{"formula": "aluminum nitride (AlN)", "sg": "P6₃mc, #186", "case": "cobalt on the aluminum sublattice at a threading screw dislocation with b = [0001], b = [0001], u = [0001], lowest-energy core of those found, linear defect density 1/(10.0 Å)", "xc": "r²SCAN", "distance from Co to its nearest atom (in the bulk, charge -1) [Å]": 2.01, "Löwdin charge of Co (in the bulk, charge -1) [e]": 1.23, "Hirshfeld moment of Co (in the bulk, charge -1) [μB]": 2.48}
{"formula": "isolated Co atom dissolved in sp²-bonded a-BN", "case": "defect charge +1, energetically preferred site of each cell, arithmetic mean over cells", "xc": "r²SCAN", "remark": "this method missed its lab check; the glass is a bond-switching model", "distance from Co to its nearest atom [Å]": 1.95}